Simulation summary

Crystal	Method	Remark	Result
amorphous Zr76Ta24 oxide	r2SCAN+rVV10	a learned potential made the glass	harmonic specific heat at 500 K 0.471 J/g·K; harmonic specific heat at 600 K 0.487 J/g·K
a-SiO2-Al2O3-CaO (molar ratio 46.6:22.7:30.7)	r2SCAN+rVV10	a learned potential made the glass	harmonic specific heat at 100 K 0.276 J/g·K; harmonic specific heat at 150 K 0.433 J/g·K; harmonic specific heat at 200 K 0.561 J/g·K; harmonic specific heat at 250 K 0.665 J/g·K; harmonic specific heat at 300 K 0.748 J/g·K; harmonic specific heat at 400 K 0.869 J/g·K
amorphous Fe71B29 alloy	DFT (r2SCAN)	a learned potential made the glass	harmonic specific heat at 100 K 0.223 J/g·K; harmonic specific heat at 150 K 0.332 J/g·K; harmonic specific heat at 200 K 0.403 J/g·K; harmonic specific heat at 250 K 0.450 J/g·K; harmonic specific heat at 300 K 0.482 J/g·K; harmonic specific heat at 400 K 0.520 J/g·K
a-Te39Ge33Se28	r2SCAN+rVV10	a learned potential made the glass	harmonic specific heat at 100 K 0.193 J/g·K; harmonic specific heat at 150 K 0.223 J/g·K; harmonic specific heat at 200 K 0.238 J/g·K; harmonic specific heat at 250 K 0.245 J/g·K; harmonic specific heat at 300 K 0.250 J/g·K; harmonic specific heat at 400 K 0.254 J/g·K
amorphous Fe57B20Hf13W10 alloy	DFT (r2SCAN)	a learned potential made the glass	harmonic specific heat at 500 K 0.312 J/g·K; harmonic specific heat at 600 K 0.317 J/g·K
amorphous Mo50Si32Ta18 alloy	DFT (r2SCAN)	a learned potential made the glass	harmonic specific heat at 100 K 0.146 J/g·K; harmonic specific heat at 150 K 0.196 J/g·K; harmonic specific heat at 200 K 0.224 J/g·K; harmonic specific heat at 250 K 0.241 J/g·K; harmonic specific heat at 300 K 0.251 J/g·K; harmonic specific heat at 400 K 0.262 J/g·K
amorphous As41Se59	r2SCAN+rVV10	a learned potential made the glass	harmonic specific heat at 500 K 0.317 J/g·K; harmonic specific heat at 600 K 0.318 J/g·K
a-Se95Sn5	r2SCAN+rVV10	a learned potential made the glass	harmonic specific heat at 500 K 0.303 J/g·K; harmonic specific heat at 600 K 0.304 J/g·K
a-S50Sb33Ge17	r2SCAN+rVV10	a learned potential made the glass	harmonic specific heat at 100 K 0.224 J/g·K; harmonic specific heat at 150 K 0.278 J/g·K; harmonic specific heat at 200 K 0.308 J/g·K; harmonic specific heat at 250 K 0.325 J/g·K; harmonic specific heat at 300 K 0.336 J/g·K; harmonic specific heat at 400 K 0.347 J/g·K
a-SiO2-B2O3-CaO-La2O3 (molar ratio 64.2:18.5:12.3:4.9)	r2SCAN+rVV10	a learned potential made the glass	harmonic specific heat at 500 K 0.870 J/g·K; harmonic specific heat at 600 K 0.927 J/g·K
amorphous Al64B21Zr15 oxynitride with 14% N	r2SCAN+rVV10	a learned potential made the glass	harmonic specific heat at 100 K 0.212 J/g·K; harmonic specific heat at 150 K 0.362 J/g·K; harmonic specific heat at 200 K 0.493 J/g·K; harmonic specific heat at 250 K 0.602 J/g·K; harmonic specific heat at 300 K 0.689 J/g·K; harmonic specific heat at 400 K 0.813 J/g·K
a-B2O3-SiO2-ZrO2 (molar ratio 29.9:40.3:29.9)	r2SCAN+rVV10	a learned potential made the glass	harmonic specific heat at 100 K 0.249 J/g·K; harmonic specific heat at 150 K 0.377 J/g·K; harmonic specific heat at 200 K 0.484 J/g·K; harmonic specific heat at 250 K 0.575 J/g·K; harmonic specific heat at 300 K 0.651 J/g·K; harmonic specific heat at 400 K 0.768 J/g·K